Computed values

At the r²SCAN level, O$_{11}$Ti$_4$Y$_2$ (#15) (at 300 K) shows a phonon frequency below which 50% of the heat is carried for a grain size of 100 nm of 77 cm⁻¹ and a phonon frequency below which 90% of the heat is carried for a grain size of 100 nm of 298 cm⁻¹.
According to r²SCAN, Ba$_5$N$_6$Ti$_2$ (#2) (at 300 K) has a phonon frequency below which 50% of the heat is carried for a grain size of 100 nm of 42 cm⁻¹ and a phonon frequency below which 90% of the heat is carried for a grain size of 100 nm of 356 cm⁻¹.
According to r2SCAN+rVV10, ordered Ba$_{0.25}$Sr$_{0.5}$Ca$_{0.25}$Se (#10) (at 600 K) has a phonon frequency below which 50% of the heat is carried for a grain size of 100 nm of 58 cm⁻¹ and a phonon frequency below which 90% of the heat is carried for a grain size of 100 nm of 105 cm⁻¹.
According to r²SCAN, Mn$_4$N$_{12}$OP$_6$ (#217) (at 600 K) has a phonon frequency below which 50% of the heat is carried for a grain size of 100 nm of 89 cm⁻¹ and a phonon frequency below which 90% of the heat is carried for a grain size of 100 nm of 446 cm⁻¹.
At the r²SCAN level, Y3(BO3)S3 (P-1) (at 300 K) shows a phonon frequency below which 50% of the heat is carried for a grain size of 100 nm of 73 cm⁻¹ and a phonon frequency below which 90% of the heat is carried for a grain size of 100 nm of 174 cm⁻¹.
According to r²SCAN, LaInPO (R-3m) (at 600 K) has a phonon frequency below which 50% of the heat is carried for a grain size of 100 nm of 65 cm⁻¹ and a phonon frequency below which 90% of the heat is carried for a grain size of 100 nm of 124 cm⁻¹.
At the r²SCAN level, AlBS$_4$Zn (#82) (at 600 K) shows a phonon frequency below which 50% of the heat is carried for a grain size of 100 nm of 69 cm⁻¹ and a phonon frequency below which 90% of the heat is carried for a grain size of 100 nm of 142 cm⁻¹.
According to r2SCAN+rVV10, Ga$_2$Te$_3$ (#109) (at 600 K) has a phonon frequency below which 50% of the heat is carried for a grain size of 100 nm of 29 cm⁻¹ and a phonon frequency below which 90% of the heat is carried for a grain size of 100 nm of 106 cm⁻¹.
At the r²SCAN level, CuLuO$_3$ (#62) (at 300 K) shows a phonon frequency below which 50% of the heat is carried for a grain size of 100 nm of 82 cm⁻¹ and a phonon frequency below which 90% of the heat is carried for a grain size of 100 nm of 343 cm⁻¹.
At the r2SCAN+rVV10 level, CdGaSbS (R3m) (at 300 K) shows a phonon frequency below which 50% of the heat is carried for a grain size of 100 nm of 53 cm⁻¹ and a phonon frequency below which 90% of the heat is carried for a grain size of 100 nm of 103 cm⁻¹.
According to r²SCAN, Ga2SeS2 (Cc) (at 600 K) has a phonon frequency below which 50% of the heat is carried for a grain size of 100 nm of 48 cm⁻¹ and a phonon frequency below which 90% of the heat is carried for a grain size of 100 nm of 89 cm⁻¹.
According to r²SCAN, AuCr$_2$Se$_4$ (#227) (at 600 K) has a phonon frequency below which 50% of the heat is carried for a grain size of 100 nm of 36 cm⁻¹ and a phonon frequency below which 90% of the heat is carried for a grain size of 100 nm of 123 cm⁻¹.
At the r²SCAN level, AgWSbO6 (P-31c) (at 600 K) shows a phonon frequency below which 50% of the heat is carried for a grain size of 100 nm of 61 cm⁻¹ and a phonon frequency below which 90% of the heat is carried for a grain size of 100 nm of 275 cm⁻¹.
At the r²SCAN level, HfMgO$_6$W (#102) (at 300 K) shows a phonon frequency below which 50% of the heat is carried for a grain size of 100 nm of 78 cm⁻¹ and a phonon frequency below which 90% of the heat is carried for a grain size of 100 nm of 238 cm⁻¹.
At the r²SCAN level, BaHo2O4 (Pnma) (at 600 K) shows a phonon frequency below which 50% of the heat is carried for a grain size of 100 nm of 70 cm⁻¹ and a phonon frequency below which 90% of the heat is carried for a grain size of 100 nm of 146 cm⁻¹.
At the r2SCAN+rVV10 level, BaSeTe (#9) (at 300 K) shows a phonon frequency below which 50% of the heat is carried for a grain size of 100 nm of 29 cm⁻¹ and a phonon frequency below which 90% of the heat is carried for a grain size of 100 nm of 81 cm⁻¹.
According to r²SCAN, Ba$_2$O$_6$RhTa (#194) (at 600 K) has a phonon frequency below which 50% of the heat is carried for a grain size of 100 nm of 65 cm⁻¹ and a phonon frequency below which 90% of the heat is carried for a grain size of 100 nm of 301 cm⁻¹.
At the r²SCAN level, Ba$_2$O$_6$SrTe (#148) (at 300 K) shows a phonon frequency below which 50% of the heat is carried for a grain size of 100 nm of 133 cm⁻¹ and a phonon frequency below which 90% of the heat is carried for a grain size of 100 nm of 418 cm⁻¹.
At the r²SCAN level, BaNNbO$_2$ (#99) (at 600 K) shows a phonon frequency below which 50% of the heat is carried for a grain size of 100 nm of 123 cm⁻¹ and a phonon frequency below which 90% of the heat is carried for a grain size of 100 nm of 540 cm⁻¹.
According to r²SCAN, Eu3GaO6 (Cmc21) (at 300 K) has a phonon frequency below which 50% of the heat is carried for a grain size of 100 nm of 62 cm⁻¹ and a phonon frequency below which 90% of the heat is carried for a grain size of 100 nm of 162 cm⁻¹.
According to r2SCAN+rVV10, AgGaSTe (#9) (at 300 K) has a phonon frequency below which 50% of the heat is carried for a grain size of 100 nm of 36 cm⁻¹ and a phonon frequency below which 90% of the heat is carried for a grain size of 100 nm of 138 cm⁻¹.
According to r²SCAN, AgGaO$_2$ (#33) (at 300 K) has a phonon frequency below which 50% of the heat is carried for a grain size of 100 nm of 59 cm⁻¹ and a phonon frequency below which 90% of the heat is carried for a grain size of 100 nm of 245 cm⁻¹.
At the r2SCAN+U level, O$_4$Ti$_2$V (#43) (at 600 K) shows a phonon frequency below which 50% of the heat is carried for a grain size of 100 nm of 106 cm⁻¹ and a phonon frequency below which 90% of the heat is carried for a grain size of 100 nm of 274 cm⁻¹.
At the r²SCAN level, ZnGeF6 (R-3) (at 600 K) shows a phonon frequency below which 50% of the heat is carried for a grain size of 100 nm of 68 cm⁻¹ and a phonon frequency below which 90% of the heat is carried for a grain size of 100 nm of 215 cm⁻¹.
According to r²SCAN, Mg$_3$N$_2$ (#167) (at 600 K) has a phonon frequency below which 50% of the heat is carried for a grain size of 100 nm of 162 cm⁻¹ and a phonon frequency below which 90% of the heat is carried for a grain size of 100 nm of 377 cm⁻¹.
At the r²SCAN level, RbS$_2$Sc (#166) (at 600 K) shows a phonon frequency below which 50% of the heat is carried for a grain size of 100 nm of 82 cm⁻¹ and a phonon frequency below which 90% of the heat is carried for a grain size of 100 nm of 245 cm⁻¹.
According to r²SCAN, Na3SnSi3O9F (C2/m) (at 600 K) has a phonon frequency below which 50% of the heat is carried for a grain size of 100 nm of 63 cm⁻¹ and a phonon frequency below which 90% of the heat is carried for a grain size of 100 nm of 378 cm⁻¹.
At the r²SCAN level, Ca$_2$N$_2$Ni (#139) (at 300 K) shows a phonon frequency below which 50% of the heat is carried for a grain size of 100 nm of 129 cm⁻¹ and a phonon frequency below which 90% of the heat is carried for a grain size of 100 nm of 248 cm⁻¹.
At the r2SCAN+U level, F$_3$Fe (#227) (at 300 K) shows a phonon frequency below which 50% of the heat is carried for a grain size of 100 nm of 63 cm⁻¹ and a phonon frequency below which 90% of the heat is carried for a grain size of 100 nm of 276 cm⁻¹.
According to r²SCAN, LuO$_9$Ta$_3$ (#62) (at 600 K) has a phonon frequency below which 50% of the heat is carried for a grain size of 100 nm of 68 cm⁻¹ and a phonon frequency below which 90% of the heat is carried for a grain size of 100 nm of 337 cm⁻¹.
According to r2SCAN+rVV10, ReCl3 (R-3m) (at 300 K) has a phonon frequency below which 50% of the heat is carried for a grain size of 100 nm of 23 cm⁻¹ and a phonon frequency below which 90% of the heat is carried for a grain size of 100 nm of 66 cm⁻¹.
According to r²SCAN, BiB2O4(OH) (P3_1, no. 144) (at T = 300 K) has a phonon frequency below which 50% of the heat is carried for a grain size of 100 nm of 150 cm⁻¹ and a phonon frequency below which 90% of the heat is carried for a grain size of 100 nm of 510 cm⁻¹.